{"compound": "GaAl3BP5", "space_group": "R3m", "method": "r²SCAN+SOC", "computed electronic band gap [eV]": 1.15}
{"compound": "Cu2Si", "space_group": "Cmcm, no. 63", "method": "PBEsol", "compression modulus [GPa]": 158}
{"compound": "Cs3NbSe3Te", "space_group": "R3m, no. 160", "method": "MACE-MPA-0 (machine-learned potential)", "atomic volume [Å³/atom]": 43.7}
{"compound": "HfZrCu4", "space_group": "F-43m, no. 216", "method": "r2SCAN", "atomic volume [Å³/atom]": 14.7}
{"compound": "Mg4Cl3FAt4", "space_group": "I-42m, no. 121", "method": "r²SCAN+D3(BJ)", "E_form [eV per atom]": -1.61}
{"compound": "RbBrF2", "space_group": "P6_3/mmc, no. 194", "system": "(0001)-plane biaxial strain: -2%", "method": "HISS", "computed minimum direct band gap [eV]": 5.417, "E_strain [meV atom⁻¹]": 1.264, "mean in-plane stress σ∥ (positive = tensile) [GPa]": -0.378}
{"compound": "LiMg", "space_group": "P-6m2, no. 187", "method": "PBEsol", "E_form [eV per atom]": -0.03}
{"compound": "AlGaSbBi", "space_group": "I2_12_12_1, no. 24", "method": "r²SCAN+SOC", "atomic volume [Å³/atom]": 30.7}
{"compound": "AuGaTe2", "space_group": "P3m1", "method": "r²SCAN+rVV10", "lowest ω_opt(Γ) (< 0 if imaginary) [cm⁻¹]": -36.12}
{"compound": "Y2SiGeO7", "space_group": "P21/m", "method": "HSE06", "computed electronic band gap [eV]": 6.21}
{"compound": "Ga2Se2Te", "space_group": "R3m, no. 160", "method": "rVV10", "remark": "without LO-TO splitting", "highest optical phonon frequency at Γ [cm⁻¹]": 211}
{"compound": "Mg6ZnS2Se5", "space_group": "R3m, no. 160", "method": "r2SCAN", "lowest ω_opt(Γ) (< 0 if imaginary) [cm⁻¹]": 27.78}